Calculated properties

P-doped amorphous SiO2 (PSG) with eight Si atoms for every P atom (simulation cell Si₃₂P₄O₇₄), reaction Si-O + H2O → Si-OH + H-O of one molecule with one Si-O bond, at one 1.63 Å bond picked for a low transition state, with the attacked Si bonded to 4 O, and the leaving O to 2 Si at an angle of 126° to the bond by transition-state theory on r²SCAN+rVV10 (remark: not checked against measurements; the glass is a bond-switching model; no tunnelling or back reaction) → base-10 logarithm of the ZPE-inclusive rate prefactor in s⁻¹ at 25 °C 11.8, log₁₀ k (k in s⁻¹, from the reactant complex, 400 °C) 5.5, log₁₀ k_eff (effective rate per bond in s⁻¹, equilibrium with 1 bar gas, 400 °C) 2.6, base-10 logarithm of the ZPE-inclusive rate prefactor in s⁻¹ at 400 °C 10.8, log₁₀ k (k in s⁻¹, from the reactant complex, 900 °C) 7.4, log₁₀ k_eff (effective rate per bond in s⁻¹, equilibrium with 1 bar gas, 900 °C) 3.7
amorphous SiO₂ with 4.1 OH per 100 Å² of surface, reaction O-H* + Ru(EtCp)2 → O-Ru(EtCp)* + EtCpH (Ru(EtCp)2 = bis(ethylcyclopentadienyl)ruthenium) at a full inhibitor layer of benzotriazole (bound by benzotriazole + OH* → C6H4N3* + H2O; 2.1 per nm²), 1.45 nm² cell by optB88-vdW//r²SCAN+rVV10 (remark: not checked against measurements; an unconfirmed saddle; one patch of a glass that a learned potential made; the slab has a lower form) → transition-state energy relative to the separated reactants 0.98 eV, Ea from the adsorbed state 2.32 eV